First-principles data

- AlCo2Si2 (#164), point defect Sc_{Al}, 1 of 9 replaced: DFT (PBEsol) density of states within about 0.4 eV of the Fermi level 0.350 states/eV per atom
- Au2PdCr (#123), point defect Au_{Cr}[0], 32-site supercell: DFT (PBEsol) density of states within about 0.4 eV of the Fermi level 0.667 states/eV per atom, spin polarisation near the Fermi level 76.54 %, net spin moment of the cell 28.27 μB, largest spin moment on one atom 3.600 μB
- In3Se2S2 (#160): DFT (PBEsol) density of states within about 0.4 eV of the Fermi level 0.321 states/eV per atom
- RhLa2Si3 (#191): r2SCAN+SOC density of states within about 0.4 eV of the Fermi level 0.431 states/eV per atom
- güggenite (Cu2MgO3), point defect Ga_{Mg}, 1 of 8 replaced: DFT (PBEsol) density of states within about 0.4 eV of the Fermi level 0.398 states/eV per atom
- Ni7As2Te (#139), point defect Zn_{Ni} (12-fold site), Zn doping level: 14.3%: DFT (PBEsol) density of states within about 0.4 eV of the Fermi level 0.710 states/eV per atom
- Co4Hf3Ge2Si2 (#12), Hf-site vanadium (6-fold site), 1 of 9 replaced: DFT (PBEsol) density of states within about 0.4 eV of the Fermi level 0.669 states/eV per atom
- Ni2Se3 (R-3c), neutral Se vacancy, 30-atom cell: r2SCAN meta-GGA density of states within about 0.4 eV of the Fermi level 0.603 states/eV per atom
- Cu5Ni5Sc2 (#47), point defect Va_{Ni}[0] (next to 5 Cu and 3 Ni), 24-site supercell: r2SCAN meta-GGA density of states within about 0.4 eV of the Fermi level 0.677 states/eV per atom
- PtCo5TaTi (#25): r2SCAN meta-GGA density of states within about 0.4 eV of the Fermi level 0.810 states/eV per atom
- MnNi6Zn (P4/mmm), neutral Ni vacancy (site 1 of 2), 32-atom cell: DFT (PBEsol) density of states within about 0.4 eV of the Fermi level 1.231 states/eV per atom, spin polarisation near the Fermi level -4.12 %, net spin moment of the cell 21.21 μB, largest spin moment on one atom 3.072 μB
- potarite (PdHg) (P4/mmm): LAK density of states within about 0.4 eV of the Fermi level 0.277 states/eV per atom
- FeRhS4 (P21/c), neutral S-on-Rh antisite, 24-atom cell: HISS density of states within about 0.4 eV of the Fermi level 0.393 states/eV per atom
- Ti2MnIr2NiAl2 (P-4m2): HSE06 hybrid DFT density of states within about 0.4 eV of the Fermi level 0.245 states/eV per atom
- ordered Mg1.5Zn0.5ScAu (#115), point defect Ni_{Zn}, 1 of 4 replaced: r2SCAN meta-GGA density of states within about 0.4 eV of the Fermi level 0.470 states/eV per atom
- ZnAg2Sc (#99), point defect Ag_{Sc}[0], 32-site supercell: r2SCAN meta-GGA density of states within about 0.4 eV of the Fermi level 0.515 states/eV per atom
- Zn7Cu4La3 (#12), point defect Va_{La}[0] (site 1 of 2), 28-site supercell: SG4 density of states within about 0.4 eV of the Fermi level 0.541 states/eV per atom
- TaCs2BrI5 (#107): r2SCAN meta-GGA density of states within about 0.4 eV of the Fermi level 0.759 states/eV per atom
- Al4Ni3Pt (#139), point defect Va_{Al}[0], 32-site supercell: DFT (PBEsol) density of states within about 0.4 eV of the Fermi level 0.469 states/eV per atom
- Ba2IrAgN (P4/mmm), B substituting for N, 1 in 6: HSE06 hybrid DFT density of states within about 0.4 eV of the Fermi level 0.334 states/eV per atom
- AgCu2I4 (P-42m): GFN1-xTB (tight binding) density of states within about 0.4 eV of the Fermi level 1.510 states/eV per atom
- Al3Cu2 (#164): HSE06 hybrid DFT density of states within about 0.4 eV of the Fermi level 0.208 states/eV per atom
- ordered Nb5Mo0.5W0.5 (#12): HSE06 hybrid DFT density of states within about 0.4 eV of the Fermi level 0.998 states/eV per atom
- InCuPdRh (#216), point defect Va_{Pd}[0], 32-site supercell: r2SCAN meta-GGA density of states within about 0.4 eV of the Fermi level 0.347 states/eV per atom
- Cu5Mo (#167): r2SCAN+SOC density of states within about 0.4 eV of the Fermi level 0.738 states/eV per atom
- FeZr3N (#63), point defect Al_{Fe}, 1 of 6 replaced: GAM density of states within about 0.4 eV of the Fermi level 0.787 states/eV per atom
- Co2Fe2NbZr (#44): BLYP density of states within about 0.4 eV of the Fermi level 1.219 states/eV per atom, spin polarisation near the Fermi level -11.56 %, largest spin moment on one atom 1.418 μB
- CuBaSi (#198), point defect Y_{Ba}, 1 of 8 replaced: r2SCAN meta-GGA density of states within about 0.4 eV of the Fermi level 0.492 states/eV per atom
- Mn3TeO8 (#12), point defect N_{O} (site 1 of 3), N doping level: 12.5%: optB86b-vdW (remark: not the ground state) density of states within about 0.4 eV of the Fermi level 0.331 states/eV per atom, spin polarisation near the Fermi level 22.81 %, net spin moment of the cell 9.249 μB, largest spin moment on one atom 3.207 μB
- Y6P5As (#12), point defect Ar_{i}[0], 36-site supercell: DFT (PBEsol) density of states within about 0.4 eV of the Fermi level 0.122 states/eV per atom
- ordered Sr2InAu3Sn0.5Ge3.5 (#121): optPBE-vdW density of states within about 0.4 eV of the Fermi level 0.327 states/eV per atom, energy of mixing from Sr2InAu3Sn4 and Sr2InAu3Ge4 in the P-4m2 structure -0.546 meV/atom
- Rh2SrO6 (#162): PBEsol+SOC (remark: doubtful) density of states within about 0.4 eV of the Fermi level 0.755 states/eV per atom, largest spin moment on one atom 0.104 μB, largest orbital moment on one atom, in size 0.003 μB